We ran HSE06 hybrid DFT on Zr2SiGeO8 (space group I-4m2) (+2% biaxial strain in the (110) plane, other dimensions held) and found that its calculated band gap Eg is 6.15 eV.

We ran HSE06 hybrid DFT on Cu6SnWSe4S4 (space group Imm2) and found that its calculated band gap Eg is 1.44 eV.

When InB3N4 (space group P-43m) is calculated with LDA (VWN), the calculated band gap Eg is 3.36 eV.

When LiTaIrAl (space group F-43m) is calculated with GGA-PBEsol, the calculated band gap Eg is 0.43 eV.

We ran HISS on ZnYGaSe2STe (space group P1) (on the lattice of ZnInGaSe2STe) and found that its calculated band gap Eg is 2.98 eV.

When Ba2IrCu (space group Amm2) is calculated with AM05, the calculated band gap Eg is 0.00 eV.

When LiCuAl2Se4 (space group I-4) is calculated with PBEsol+D3(BJ)+SOC, the calculated band gap Eg is 1.62 eV.

We ran HISS on K2Li4AsSb (space group Pmm2) and found that its calculated band gap Eg is 1.55 eV.

When BaSrSe2O8 (space group R-3) is calculated with GGA-PBEsol, the calculated band gap Eg is 3.95 eV.

We ran DFT-LDA on Ca2HgSi (space group Fm-3m) and found that its calculated band gap Eg is 0.00 eV.

When HgPtCl6 (space group C2/m) (+3% uniaxial strain along [001]) is calculated with DFT-LDA, the calculated band gap Eg is 1.26 eV.

We ran HSE06 hybrid DFT on Ge2S3 (space group R-3) (+2% uniaxial strain along [0001]) and found that its calculated band gap Eg is 0.91 eV.

When Cu2ZnSnSe2S2 (space group Pmn21) is calculated with r2SCAN meta-GGA (remark: doubtful: the gap is so narrow that the bands may be crossed or inverted), the calculated band gap Eg is 0.14 eV.

We ran HSE06 hybrid DFT on TaCu5Al4 (space group P4/mmm) (on the lattice of TaRu5Al4) and found that its calculated band gap Eg is 0.00 eV.

We ran optPBE-vdW on SiO2 (space group P21/c) (-1.6% biaxial strain in the (001) plane) and found that its calculated band gap Eg is 5.61 eV. As measured, unstrained SiO2 (amorphous, fused silica) has a band gap of 8.9 eV.

When NaBrF2 (space group P63/mmc) (-1.5% uniaxial strain along [0001], other dimensions held) is calculated with DD-r2SCANH, the calculated band gap Eg is 5.70 eV.